Simulation summary

[rSCAN] ClOSc, Te incorporated on the Cl sublattice in a sheet, 1 in 8 (remark: doubtful): ionization potential (IP) = 6.64 eV
[GGA-PBEsol] Fr4RbBr5 (Immm), (100) surface, 10.2 Å film: ionization potential (IP) = 5.34 eV
[r²SCAN] Ba2Ag2S2Se (C2/m), (001) surface, 17.8 Å film: ionization potential (IP) = 4.48 eV
[DFT-LDA] S4Se2SnW2, two-dimensional (2D) nanosheet (remark: doubtful): ionization potential (IP) = 5.61 eV